DFT results

Compound  System  Method  Remark  Result
the aqueous cleavage of the Si-N bond of Si(NH2)2F-NHSiH3 (a cluster model of silicon nitride) by HF2⁻  4 further explicit waters, etchant at 1 mol/L, associative path  ωB97M-V/C-PCM//B3LYP-D4  this method missed its lab check  Gibbs energy of the third intermediate relative to the separated reactants (adduct, 25 °C) -5.9 kJ/mol; Gibbs energy of the fourth transition state relative to the separated reactants (H transfer, 25 °C) 8.5 kJ/mol; Gibbs energy of the fourth intermediate relative to the separated reactants (adduct, 25 °C) 6.4 kJ/mol; Gibbs energy of the fifth transition state relative to the separated reactants (H transfer, 25 °C) 25.0 kJ/mol; Gibbs energy of the fifth intermediate relative to the separated reactants (adduct, 25 °C) 16.5 kJ/mol; Gibbs energy of the sixth transition state relative to the separated reactants (Si-N breaks, 25 °C) 17.8 kJ/mol
reaction of Si(NH2)F2-N(SiH3)2 (SiN cluster model) with liquid water to break the Si-N bond  neat H₂O, associative path, 3 added explicit H₂O  ωB97M-V/C-PCM//B3LYP-D4  this method missed its lab check  Gibbs energy of the third intermediate relative to the separated reactants (adduct, 25 °C) -3.1 kJ/mol; Gibbs energy of the fourth transition state relative to the separated reactants (3 H transfers, 25 °C) 37.0 kJ/mol; Gibbs energy of the fourth intermediate relative to the separated reactants (adduct, 25 °C) -23.3 kJ/mol; Gibbs energy of the fifth transition state relative to the separated reactants (Si-N breaks, 25 °C) -14.3 kJ/mol; Gibbs energy of the product complex relative to the separated reactants (25 °C) -55.1 kJ/mol
cleavage of the Si–N bond of the silicon nitride cluster model Si(NH2)2F-NHSiH3 by HCl in aqueous solution  associative reaction path, 1 M etchant as a preformed complex, 3 added explicit waters  ωB97M-V/C-PCM//B3LYP-D4  this method missed its lab check  Gibbs energy of the third intermediate relative to the separated reactants (adduct, 25 °C) -66.0 kJ/mol; Gibbs energy of the fourth transition state relative to the separated reactants (Si-Cl forms, 25 °C) 2.8 kJ/mol; Gibbs energy of the fourth intermediate relative to the separated reactants (adduct, 25 °C) -12.1 kJ/mol; Gibbs energy of the fifth transition state relative to the separated reactants (Si-N breaks, 25 °C) 9.2 kJ/mol; Gibbs energy of the product complex relative to the separated reactants (25 °C) -40.2 kJ/mol
aqueous-phase silicon–nitrogen bond hydrolysis assisted by HF in silicon nitride modeled as the Si(NH2)3-N(SiH3)2 cluster  3 additional explicit water molecules, 1 M etchant, associative mechanism  PBE0-D3(BJ)/SMD//B3LYP-D4  this method missed its lab check  Gibbs energy of the third intermediate relative to the separated reactants (adduct, 25 °C) -63.3 kJ/mol; Gibbs energy of the fourth transition state relative to the separated reactants (Si-O forms, 25 °C) 14.8 kJ/mol; Gibbs energy of the fourth intermediate relative to the separated reactants (adduct, 25 °C) -6.6 kJ/mol; Gibbs energy of the fifth transition state relative to the separated reactants (2 H transfers, 25 °C) -4.6 kJ/mol; Gibbs energy of the fifth intermediate relative to the separated reactants (adduct, 25 °C) -70.8 kJ/mol; Gibbs energy of the sixth transition state relative to the separated reactants (2 H transfers, 25 °C) 14.2 kJ/mol
Si–N bond-breaking reaction between OH⁻ and a cluster mimicking silicon nitride (SiF3-NHSi(OH)3) under aqueous conditions  3 additional explicit water molecules, 1 M etchant, associative mechanism  ωB97M-V/SMD//B3LYP-D4  this method missed its lab check  Gibbs energy of the third intermediate relative to the separated reactants (adduct, 25 °C) -84.4 kJ/mol; Gibbs energy of the fourth transition state relative to the separated reactants (Si-N breaks, 25 °C) -70.8 kJ/mol; Gibbs energy of the product complex relative to the separated reactants (25 °C) -109.2 kJ/mol
cleavage of the Si-N bond in SiF3-N(SiH3)2 (Si3N4 cluster model) by aqueous HF in the presence of HCl  associative reaction path, 1 M etchant as a preformed complex, 3 added explicit waters  ωB97M-V/SMD//B3LYP-D4  this method missed its lab check  Gibbs energy of the third intermediate relative to the separated reactants (adduct, 25 °C) -18.7 kJ/mol; Gibbs energy of the fourth transition state relative to the separated reactants (Si-N breaks, 25 °C) -5.7 kJ/mol; Gibbs energy of the product complex relative to the separated reactants (25 °C) -51.9 kJ/mol
cleavage of the Si-N bond in Si(OH)3-NH2 (a Si3N4 model cluster) by aqueous F⁻  3 additional explicit water molecules, 1 M etchant, associative mechanism  LC-ωPBE-D3(BJ)/SMD//B3LYP-D4  this method missed its lab check  Gibbs energy of the third intermediate relative to the separated reactants (adduct, 25 °C) 12.5 kJ/mol; Gibbs energy of the fourth transition state relative to the separated reactants (Si-N breaks, 25 °C) 24.2 kJ/mol; Gibbs energy of the product complex relative to the separated reactants (25 °C) -11.5 kJ/mol
aqueous silicon nitride etch step in which water breaks the Si-N bond of the model cluster Si(NH2)2(OH)-NHSiH3 with the help of ethylene diamine  3 additional explicit water molecules, 1 M etchant, associative mechanism  LC-ωPBE-D3(BJ)/SMD//B3LYP-D4  this method missed its lab check  Gibbs energy of the third intermediate relative to the separated reactants (adduct, 25 °C) 10.4 kJ/mol; Gibbs energy of the fourth transition state relative to the separated reactants (Si-N breaks, 25 °C) 27.9 kJ/mol; Gibbs energy of the product complex relative to the separated reactants (25 °C) -13.3 kJ/mol
aqueous-phase silicon–oxygen bond scission by HF in silicon oxynitride modeled as the Si(NH2)(OH)2-OSiH3 cluster  3 additional explicit water molecules, 1 M etchant, associative mechanism  ωB97M-V/SMD//B3LYP-D4  this method missed its lab check  Gibbs energy of the third intermediate relative to the separated reactants (adduct, 25 °C) 16.0 kJ/mol; Gibbs energy of the fourth transition state relative to the separated reactants (Si-O breaks, 25 °C) 19.1 kJ/mol; Gibbs energy of the product complex relative to the separated reactants (25 °C) -29.9 kJ/mol
the aqueous cleavage of the Si-Si bond of SiH2(OH)-Si(OH)3 (a cluster model of silicon) by HF2⁻  3 further explicit waters, etchant at 1 mol/L, associative path  DLPNO-CCSD(T)/CBS//B3LYP-D4 plus ωB97M-V/SMD solvation  this method missed its lab check  Gibbs energy of the third intermediate relative to the separated reactants (with the bond broken and a new group on the center, 25 °C) 67.4 kJ/mol; Gibbs energy of the fourth intermediate relative to the separated reactants (with the bond broken and a new group on the center, 25 °C) 64.3 kJ/mol; Gibbs energy of the fifth transition state relative to the separated reactants (2 H transfers, 25 °C) 70.7 kJ/mol; Gibbs energy of the product complex relative to the separated reactants (25 °C) -143.8 kJ/mol
breaking of the Al-O bond by H3PO4(aq) in aluminum silicate modeled as the cluster Al(OH)2(H2O)-OSi(OH)3  with 3 extra explicit water molecules and 1 M etchant, route where the new group first attaches to the metal  ωB97M-V/SMD//B3LYP-D4  this method missed its lab check; includes the metal's uptake of water; the metal may hold too few waters; forms with a further bridge, which can be much lower, were left out  Gibbs energy of the third intermediate relative to the separated reactants (with the bond whole and a new group other than water on the metal, 25 °C) -16.5 kJ/mol; Gibbs energy of the fourth transition state relative to the separated reactants (Al-O breaks, 25 °C) -6.8 kJ/mol; Gibbs energy of the product complex relative to the separated reactants (25 °C) -23.4 kJ/mol
Ta–O bond cleavage in TaO(OH)2-OTaO(OH)2 (Ta2O5 cluster model) by HF2⁻ and NH4⁺ in aqueous solution  with 3 extra waters treated explicitly, 1 mol L⁻¹ preassembled etchant, metal first coordinates the incoming group  LC-ωPBE-D3(BJ)/SMD//B3LYP-D4  this method missed its lab check; includes the metal's uptake of water; the metal may hold too few waters; forms with a further bridge, which can be much lower, were left out  Gibbs energy of the third intermediate relative to the separated reactants (with the bond whole and a new group other than water on the metal, 25 °C) -129.1 kJ/mol; Gibbs energy of the product complex relative to the separated reactants (25 °C) -88.5 kJ/mol